Calculated properties

revPBE gives Mg2SiGeN4 [Pc] (remark: doubtful: it includes the strain energy of another functional's geometry) an energy of mixing ΔE_mix (reference states: MgGeN₂ and MgSiN₂, both in space group Pna21) of 4.940 meV atom⁻¹.